First-principles data

Calculations on tetragonal MoFePtNi (100) in I-4m2 (7.2-Å-thick slab) with PBEsol+DMFT yield a largest lasting moment of a d shell in the paramagnet of 2.597 μB and a largest instantaneous moment of a d shell of 2.804 μB.

Calculations on Fe13Ge3 in Pm-3m with PBEsol+DMFT yield a largest lasting moment of a d shell in the paramagnet of 2.417 μB and a largest instantaneous moment of a d shell of 2.649 μB.

With PBEsol+DMFT, we obtain for a neutral Sn vacancy defect (v(Sn)) in rhombohedral Ni2ZrSnO6 in R3 (40-site supercell) (remark: not the ground state) a largest lasting moment of a d shell in the paramagnet of 1.849 μB and a largest instantaneous moment of a d shell of 1.895 μB.

With PBEsol+DMFT, we obtain for a neutral Pd vacancy defect (v(Pd)) (next to 4 Nb and 8 Pd) in tetragonal NbPd6Zn in P4/mmm (32-site supercell) a largest lasting moment of a d shell in the paramagnet of 0.055 μB and a largest instantaneous moment of a d shell of 1.738 μB.

Calculations on tetragonal Fe2Co2Ni (110) in I4mm (3.5-Å-thick slab) with PBEsol+DMFT yield a largest lasting moment of a d shell in the paramagnet of 2.783 μB and a largest instantaneous moment of a d shell of 2.906 μB.

With PBEsol+DMFT, we obtain for Cd at the Nb position (Cd(Nb)) in cubic Laves phase NbCo2 (substitution level 1/8) a largest lasting moment of a d shell in the paramagnet of 0.379 μB and a largest instantaneous moment of a d shell of 1.768 μB.

Calculations on tetragonal ZrTiSn (100) in I4/mmm (7.9-Å-thick slab) with PBEsol+DMFT yield a largest lasting moment of a d shell in the paramagnet of 0.799 μB, a largest instantaneous moment of a d shell of 1.818 μB and a mass enhancement of the quasiparticles of 1.377.

Calculations on Na at the Ni position (Na(Ni)) in L10 NiPt (substitution level 1/16) with PBEsol+DMFT yield a largest lasting moment of a d shell in the paramagnet of 0.419 μB and a largest instantaneous moment of a d shell of 1.068 μB.

With PBEsol+DMFT, we obtain for Cu at the Cr position (Cu(Cr)) in hexagonal Ta2MoCrN4 in P-6m2 (substitution level 1/4) a largest lasting moment of a d shell in the paramagnet of 2.664 μB and a largest instantaneous moment of a d shell of 3.070 μB.

Calculations on a neutral Zr vacancy defect (v(Zr)) (site 2 of 3) in rhombohedral Zr6CrN7 in R-3m (42-site supercell) with PBEsol+DMFT yield a largest lasting moment of a d shell in the paramagnet of 2.433 μB and a largest instantaneous moment of a d shell of 2.771 μB.

With PBEsol+DMFT, we obtain for a sheet of InRhF6 in C2/m (1 layer) a largest lasting moment of a d shell in the paramagnet of 0.051 μB and a largest instantaneous moment of a d shell of 0.784 μB.

Calculations on an atomically thin sheet of trigonal Mn2Ga2Se5 in P-3m1 (1L nanosheet) with PBEsol+DMFT (remark: not the ground state) yield a largest lasting moment of a d shell in the paramagnet of 4.477 μB and a largest instantaneous moment of a d shell of 4.521 μB.

With PBEsol+DMFT, we obtain for monoclinic ordered Hf0.5Ti0.5NbO4 in Pm a largest lasting moment of a d shell in the paramagnet of 0.090 μB and a largest instantaneous moment of a d shell of 1.449 μB.

With PBEsol+DMFT, we obtain for orthorhombic MoNi2 in Cmcm a largest lasting moment of a d shell in the paramagnet of 0.103 μB, a largest instantaneous moment of a d shell of 1.782 μB and a mass enhancement of the quasiparticles of 1.304.

With PBEsol+DMFT, we obtain for a neutral Ba interstitial (Ba(i)) in trigonal BaRhBiO6 in P312 (27-site supercell) a largest lasting moment of a d shell in the paramagnet of 0.920 μB and a largest instantaneous moment of a d shell of 1.564 μB.

With PBEsol+DMFT, we obtain for hexagonal CoWP2 in P63/mmc a largest lasting moment of a d shell in the paramagnet of 0.082 μB, a largest instantaneous moment of a d shell of 1.313 μB and a mass enhancement of the quasiparticles of 1.150.

With PBEsol+DMFT, we obtain for ZrMnGe2 in P4/nmm (remark: doubtful: the result may owe much to the strain of another method's geometry) a largest lasting moment of a d shell in the paramagnet of 2.530 μB and a largest instantaneous moment of a d shell of 3.010 μB.

Calculations on monoclinic Fe10CoPd in C2/m with PBEsol+DMFT yield a largest lasting moment of a d shell in the paramagnet of 2.353 μB and a largest instantaneous moment of a d shell of 2.647 μB.

Calculations on a neutral F vacancy defect (v(F)) (site 1 of 3) in monoclinic MgSnFeF6 in C2 (27-site supercell) with PBEsol+DMFT yield a largest lasting moment of a d shell in the paramagnet of 3.919 μB and a largest instantaneous moment of a d shell of 3.930 μB.

With PBEsol+DMFT, we obtain for Cu at the Co position (Cu(Co)) (next to 4 Al and 4 Co) in cubic Co3Al in Fm-3m (substitution level 1/24) a largest lasting moment of a d shell in the paramagnet of 1.580 μB and a largest instantaneous moment of a d shell of 1.862 μB.

Calculations on orthorhombic MnAl6 with PBEsol+DMFT yield a largest lasting moment of a d shell in the paramagnet of 0.224 μB and a largest instantaneous moment of a d shell of 1.889 μB.

Calculations on tetragonal CaNiN in P42/mmc with PBEsol+DMFT yield a largest lasting moment of a d shell in the paramagnet of 0.189 μB and a largest instantaneous moment of a d shell of 1.031 μB.

Calculations on tetragonal NdRhSi3 in I4mm with PBEsol+DMFT yield a largest lasting moment of a d shell in the paramagnet of 0.000 μB, a largest instantaneous moment of a d shell of 1.140 μB and a mass enhancement of the quasiparticles of 1.013.

With PBEsol+DMFT, we obtain for Zr4Ru in I4/m a largest lasting moment of a d shell in the paramagnet of 0.092 μB and a largest instantaneous moment of a d shell of 1.483 μB.

Calculations on Al at the Si position (Al(Si)) in tetragonal Ti2Mn2Ir2GaSi in P-4m2 (substitution level 1/4) with PBEsol+DMFT yield a largest lasting moment of a d shell in the paramagnet of 0.746 μB and a largest instantaneous moment of a d shell of 1.971 μB.

Calculations on hexagonal TiIrGe in P-6m2 with PBEsol+DMFT yield a largest lasting moment of a d shell in the paramagnet of 0.204 μB, a largest instantaneous moment of a d shell of 1.615 μB and a mass enhancement of the quasiparticles of 1.169.

Calculations on rhombohedral Ca2LaRuO6 in R-3 with PBEsol+DMFT yield a largest lasting moment of a d shell in the paramagnet of 2.430 μB and a largest instantaneous moment of a d shell of 2.733 μB.

With PBEsol+DMFT, we obtain for cubic Rb2NbCl6 in Fm-3m a largest lasting moment of a d shell in the paramagnet of 0.912 μB and a largest instantaneous moment of a d shell of 1.592 μB.

Calculations on a film, in (010) orientation, of CdNiF4 (approximately 10 Å in thickness, {110}-oriented in the parent tetragonal frame, hydrogen in place of the outermost fluorine) with PBEsol+DMFT yield a largest lasting moment of a d shell in the paramagnet of 1.939 μB and a largest instantaneous moment of a d shell of 1.955 μB.

Calculations on a neutral O vacancy (site 2 of 6) in angelellite (Fe4As2O11) in P-1 (34-atom cell) with PBEsol+DMFT (remark: not the ground state) yield a largest lasting moment of a d shell in the paramagnet of 4.729 μB and a largest instantaneous moment of a d shell of 4.754 μB.

With PBEsol+DMFT, we obtain for Bi at the Ti position (Bi(Ti)) in anti-CdI2-type Ti2O (substitution level 1/18) a largest lasting moment of a d shell in the paramagnet of 0.161 μB and a largest instantaneous moment of a d shell of 1.596 μB.

Calculations on ferrous pseudobrookite (FeTi2O5) with PBEsol+DMFT yield a largest lasting moment of a d shell in the paramagnet of 3.819 μB and a largest instantaneous moment of a d shell of 3.851 μB.